First-principles data

According to r2SCAN+rVV10, a Pca2_1 ZrO2 (010) slab in vacuum (8 cation layers) (bulk polarization along c, pristine surfaces) (remark: not checked against measurements) has a ⟨d_bond⟩ in cation layer 1 from the surface (both faces averaged) of 2.088 Å, a ⟨d_bond⟩ in cation layer 2 from the surface (both faces averaged) of 2.146 Å, a ⟨d_bond⟩ in cation layer 3 from the surface (both faces averaged) of 2.153 Å and a ⟨d_bond⟩ in cation layer 4 from the surface (both faces averaged) of 2.148 Å.